Computed values

Compound	Space group	System	Theory	Result
Ga6TeSe3S2	-	sheet	PBEsol	lattice parameter a 6.470 Å; average distance from each atom to its closest neighbor 2.425 Å; thickness between the outermost atoms 4.932 Å
orthorhombic PbSrHfSnO6	Pmmm, no. 47	under 12 GPa	PBE	lattice parameter a 4.062 Å; lattice parameter b 5.701 Å; lattice constant c 5.711 Å; ρ_calc 8.638 g/cm³; average distance from each atom to its closest neighbor 2.182 Å; minimum distance from O to its nearest neighbors 2.008 Å
triclinic In2AlGaS6	P1, no. 1	-	r2SCAN	lattice parameter a 6.760 Å; lattice parameter b 6.760 Å; lattice constant c 7.257 Å; ρ_calc 3.509 g/cm³; average distance from each atom to its closest neighbor 2.276 Å; minimum distance from Ga to its nearest neighbors 2.198 Å
Rb6BiAs	P4/mmm	at 3 GPa	PBE	lattice parameter a 5.878 Å; lattice constant c 8.422 Å; ρ_calc 4.547 g/cm³; average distance from each atom to its closest neighbor 3.586 Å; minimum distance from Rb to its nearest neighbors 3.557 Å; longest Rb bond length in the first coordination shell 4.415 Å